| crystal | space group | system | functional | computed energy gap [eV] |
|---|---|---|---|---|
| cubic yttrium iridium boride (Y₂Ir₆B) | Fm3̄m | -1% (001) biaxial strain | HSE06 | 0.00 |